Calculated properties

crystal  symmetry  case  theory  volume [Å³/atom]
cubic YCoZn4  F-43m  at 5 GPa  HSE  14.8
monoclinic Cu2HgSiS3Se  Cm  -  GGA-PBEsol  19.6
trigonal Au3InBi  P3m1  +3% biaxial strain in the (0001) plane  PET-OMat-S (machine-learned potential)  24.3
monoclinic Li2CrBr4  C2/m  +1.6% biaxial strain in the (010) plane  CHGNet 0.3.0 (machine-learned potential)  24.6